DFT results

Calculations on CH3CH2C adsorbed on Ru/Si-terminated CsCl-type RuSi(110) with r²SCAN+rVV10//rev-vdW-DF2 (remark: the same calculation in rev-vdW-DF2 missed its lab check) yield a formation energy (against CH4(g) and H2(g)) of 2.75 eV.
With transition-state theory with Eckart tunneling on PBE0-D3(BJ)//ωB97X-D3(BJ), we obtain for the gas-phase reaction MoO2Br2 + HOSiH2OSiH2OH → MoO(OSiH2OSiH2OH)(OH)Br2 (second reactant: a molecular model of a pair of neighbouring silanols; surface modeled: silica) (remark: not checked against measurements; a proton relay through the neighboring OH wasn't searched, and can be far lower; another of the model's groups binds in the highest saddle, which may lie too low) a log10 of the rate constant in cm³ molecule⁻¹ s⁻¹ (100 °C, high-pressure limit) of -21.4, a log10 of the rate constant in cm³ molecule⁻¹ s⁻¹ (200 °C, high-pressure limit) of -20.5, a log10 of the rate constant in cm³ molecule⁻¹ s⁻¹ (300 °C, high-pressure limit) of -19.9 and a log10 of the rate constant in cm³ molecule⁻¹ s⁻¹ (400 °C, high-pressure limit) of -19.4.